Calculated properties

formula & system & method & electronic density of states near the Fermi level (within about 0.4 eV) [states/eV per atom] \\
\hline
filled skutterudite Co4SnSb12 & neutral antimony vacancy, 34-atom cell & optB86b-vdW & 0.289 \\